DFT results

| crystal | space group | case | method | remark | result |
|---|---|---|---|---|---|
| V4GaGe | P4/mmm | - | MS0 | - | density of electronic states g(E) within roughly 0.2 eV on either side of the Fermi level 0.698 states/eV per atom |
| CsYHgSe₃ | Cmcm | +1.5% axial strain in the [010] direction | GGA-PBEsol | - | electron effective mass m* 0.21 m_e |
| CoPtRu2Si5 | P3m1 | on the lattice of CoPtNi2Si5 | GGA-PBEsol | - | density of electronic states g(E) within roughly 0.2 eV on either side of the Fermi level 0.554 states/eV per atom |
| Mn2B | Fddd | +3.6% shear strain between [001] and [100] | r2SCAN-L | - | density of electronic states g(E) within roughly 0.4 eV on either side of the Fermi level 0.993 states/eV per atom |
| TiSi2O6 | C2 | +1.2% uniaxial strain along [010] | GGA-PBEsol | - | atomic volume 14.9 A^3/atom |
| FeRh₂Ge | Fm3̄m | - | GGA-PBEsol | - | atomic volume 13.3 A^3/atom |
| Sr₃CaAu₆Ag₂ | F222 | - | GGA-PBEsol | - | atomic volume 24.1 A^3/atom |
| AgAl5 | P4/mmm | - | DFT-LDA | - | calculated E_gap 0.00 eV |
| La₂Mo₄O₁₅ | P2₁/c | - | GGA-PBEsol | - | atomic volume 14.5 A^3/atom |
| Cu₂ZnGeTe₄ | Ama2 | - | HSE12s | - | calculated E_gap 0.00 eV |
| Na4Si3Ge | Pmm2 | -0.5% biaxial strain in the (010) plane | r²SCAN | - | calculated E_gap 0.00 eV |
| PtN₂O₂ | R3̄m | -2.4% axial strain in the [11̄00] direction | r2SCAN+D3(BJ) | - | lattice constant a 3.094 Å; crystal density 6.360 g/cm^3; mean nearest-neighbour distance 1.657 Å; minimum first-shell coordination distance d_min of Pt 2.024 Å; longest center-to-vertex distance in the Pt coordination polyhedron 2.037 Å; strain averaged over the two transverse directions 0.783 % |
| HgInPS | R3m | - | r²SCAN | - | atomic volume 25.9 A^3/atom |
| In₆GaSb₇ | R3 | - | r2SCAN0 | - | calculated E_gap 1.11 eV |
| PbZn₂SeTe₂ | P3m1 | - | SevenNet-0 (machine-learned potential) | - | lowest optical-branch frequency at the BZ center (negative for an imaginary mode) 19.23 1/cm |
| EuNi₄Sb₂ | R3̄m | - | HSE | - | magnetic moment per atom 1.30 Bohr magnetons per atom |
| Sc₃BN₄ | Imm2 | - | RPA@r2SCAN | - | E_form -1.27 eV/atom |
| Ta₅VCo₁₀ | Immm | +3% isotropic strain within the (001) plane | HSE | - | density of electronic states g(E) within roughly 0.4 eV on either side of the Fermi level 0.370 states/eV per atom; spin polarization near the Fermi level 22.94 %; largest local spin magnetic moment μ_spin 1.549 Bohr magnetons |
| Ti3Nb2Cr2 | C2/m | - | MACE-MPA-0 (machine-learned potential) | without LO-TO splitting | highest Γ-point phonon frequency 239 1/cm |
| Ni₂Pd₂SbAs | P4mm | - | HSE | - | atomic volume 15.0 A^3/atom |
| CaZrN₂ | P4/nmm | - | MGGAC | - | calculated minimum direct energy gap 2.198 eV |
| Ga3N2Sb | R32 | - | TASK | - | calculated E_gap 1.85 eV |
| Mo₂Ge₃ | C2/m | - | GGA-PBEsol | - | density of electronic states g(E) within roughly 0.2 eV on either side of the Fermi level 0.500 states/eV per atom |
| Cu₄SnGeTe₆ | Cm | +1% axial strain in the [010] direction | BEEF-vdW | - | density of electronic states g(E) within roughly 0.4 eV on either side of the Fermi level 0.233 states/eV per atom |
| PbSr4O5 | C2/m | - | PBEsol+D3 | doubtful: it includes the strain energy of another functional's geometry | E_form -2.70 eV/atom |
| Fe4Pt3Mn | Pmmm | - | r2SCAN+SOC | - | magnetic moment per atom 2.10 Bohr magnetons per atom |
| MnFe₅PtCo | Amm2 | P = 2.5 GPa | r²SCAN | - | density of electronic states g(E) within roughly 0.2 eV on either side of the Fermi level 0.400 states/eV per atom; spin polarization near the Fermi level -25.39 %; largest local spin magnetic moment μ_spin 3.224 Bohr magnetons |
| Rb₂PtF₅ | P4/mmm | - | GGA-PBEsol | doubtful: the k-mesh, or the interpolation on it, may be too coarse | R(589 nm) 23.95 %; index of refraction n for 589 nm light 0.355; imaginary part of the refractive index at 589 nm 0.179 |
| Cu₂Ga₂Sn | P3̄m1 | - | PET-OMat-S (machine-learned potential) | - | lowest optical-branch frequency at the BZ center (negative for an imaginary mode) 61.88 1/cm |
| WSTe | P2/m | - | HSE | doubtful: it includes the strain energy of another functional's geometry | E_form -0.21 eV/atom |
| ZnIn₂ | Fm3̄m | - | OFR2 | - | density of electronic states g(E) within roughly 0.2 eV on either side of the Fermi level 0.358 states/eV per atom |
| CaO₆Br₂ | C2/c | - | AM05 | - | calculated minimum direct energy gap 3.160 eV |